Computed values

We ran ωB97M-V//ωB97X-D3(BJ) on gaseous AsMe2(NEtMe) (name: (ethylmethylamino)dimethylarsine) (remark: not checked against measurements) and found that its vertical ionization energy is 7.90 eV and its adiabatic ionization energy is 7.25 eV.
When the gas-phase ion-pair formation e⁻ + PtCl2(PMe3) → PtCl(PMe3)⁺ + Cl⁻ + e⁻ is calculated with PBE0-D3(BJ)//ωB97X-D3(BJ) (remark: not checked against measurements), the thermochemical threshold energy at 0 K is 7.43 eV.
We ran ωB97M-V/SMD//B3LYP-D4 on the second intermediate in the aqueous cleavage of the Si-N bond of SiCl(OH)2-NHSiH3 (a cluster model of nitride with leftover Cl) by F⁻ (3 further explicit waters, etchant at 1 mol/L, associative path; at this point: adduct) and found that its Si-N Wiberg bond order (bond to the leaving group) is 0.48, its intrinsic atomic orbital charge on the central Si is 1.80 e, its intrinsic atomic orbital charge on the leaving N is -0.97 e and its Si-F Wiberg bond order (new bond) is 0.58.
When Si₂H₆ on Mo(321) with 6.3 preadsorbed Br atoms per nm² (supercell area of 1.11 nm²) is calculated with rev-vdW-DF2 (remark: an adsorbed state may be short-lived; it may split as it lands), the net Bader charge on the adsorbate is -0.53 e, the work function change on adsorption is -0.05 eV and the highest harmonic wavenumber of the adsorbate is 2167 cm-1.
When an O atom (bonded to 2 Ga and 1 Zn at 1.87 to 1.96 Å) in a-In–Ga–Zn–O with cation ratio In:Ga:Zn = 1:4:1 (defect-free, melt-quenched sample 7) is calculated with r²SCAN (remark: such values missed their lab check; a learned potential made the glass), the quadrupole coupling C_Q of ¹⁷O is 2.78 MHz and the field-gradient asymmetry η is 0.16.
When a nearest-neighbor Zn_Ga–Cd_Ga pair in wurtzite gallium nitride (spin magnetic moments of 1 and 0 μB in charge states -1 and -2, respectively, metastable in charge state -2) is calculated with HSE06 (remark: the pair isn't bound at some charges; such energies were too low in their lab check), the vertical emission energy if radiative (electron capture at charge -1) is 1.51 eV, the vertical photoionization energy (electron release from charge -2) is 2.32 eV, the vertical emission energy if radiative (hole capture at charge -2) is 0.89 eV and the vertical photoionization energy (hole release from charge -1) is 1.70 eV.
We ran DD-PBE0 on HSE06 geometries on Si on Hf's site next to a vacancy of Hf in HfSiO4 (space group I41/amd) (charge -1, spin 1/2, about C1 symmetry, nucleus: O with 1 Si at 1.63 Å and 2 Hf at 2.11 to 2.32 Å, 2.78 Å from the atom with the most spin) and found that its isotropic ¹⁷O hyperfine coupling a is -5.32 MHz, its axial ¹⁷O hyperfine coupling b (A∥ = a + 2b) is -4.67 MHz, its quadrupole coupling eQVzz/h of ¹⁷O is 2.97 MHz and its net spin on the atom (in its Voronoi cell) is 0.024 electrons.
We ran HSE06 on r²SCAN geometries on an O atom (bonded to 4 Zn; 2.92 Å from the defect) at an O vacancy holding one H (charge +1; as H on metal; the missing O was bonded to 1 Ga and 3 Zn; nearest metals Zn at 1.8 Å, Zn at 1.9 Å, Zn at 2.8 Å, Ga at 3.0 Å and Zn at 3.2 Å) in amorphous gallium-zinc oxide (1:2 Ga:Zn) (remark: such values missed their lab check; a learned potential made the glass; includes a lasting rearrangement of the glass) and found that its quadrupole coupling C_Q of ¹⁷O is 1.86 MHz.